Computed values

SOGGA11 predicts that MnZnF4 in Pnc2 (remark: not the ground state) has a total magnetic moment per atom of 0.83 Bohr magnetons per atom.
DFT (r2SCAN) gives intermetallic Hf3Zr3PtPd in R3 an atomic volume of 20.0 Å^3/atom.